First-principles data

Compound  Space group  System  Method  Formation energy with Fermi level in mid gap [eV]
Ba₂GaNbO₆  Fm3̄m  V_{O} center, under the most favorable growth conditions for the defect  r²SCAN with HSE06 band edges  0.03